InGa2AlAs3P (Cm) / r2SCAN+D4 (remark: doubtful: it includes the strain energy of another functional's geometry) / ΔH_mix relative to InGa₂AlP₄ (P4̄2m) and InGa₂AlAs₄ (P4̄2m): 5.017 meV atom⁻¹